Computed values

Ti5Ge [Cmmm]; HSE; density of electronic states g(E) within roughly 0.2 eV on either side of the Fermi level 0.553 states/eV per atom